| Crystal | Symmetry | Theory | Result |
|---|---|---|---|
| SiOCl<sub>2</sub> | P-1 | r2SCAN+D4 | density 2.00 g/cm³; energy above competing phases 103 meV/atom |
| cesium gallium antimonide (Cs<sub>6</sub>GaSb<sub>3</sub>) | P2<sub>1</sub>/m | HSE06 hybrid DFT | calculated band gap 1.2 eV |